First-principles data

We ran r²SCAN on SrMn<sub>6</sub>O<sub>12</sub>F (P1) and found that its E<sub>f</sub> is -2.17 eV per atom.
When Rb<sub>6</sub>Fe<sub>2</sub>Ge<sub>5</sub>As<sub>7</sub> (R3m) is calculated with GGA-PBEsol, the E<sub>f</sub> is -0.24 eV per atom.
We ran r²SCAN on the lanthanum gold antimonide LaAu<sub>2</sub>Sb (R-3m) (spin-unpolarized) and found that its E<sub>f</sub> is -0.81 eV per atom.
Measurements on KCrCl3 (phase not stated) find a formation enthalpy of -203.7 kcal/mol, or -1.767 eV/atom. When the potassium chromium chloride KCrCl<sub>3</sub> (Cc) is calculated with r2SCAN+U+rVV10, the E<sub>f</sub> is -1.72 eV per atom.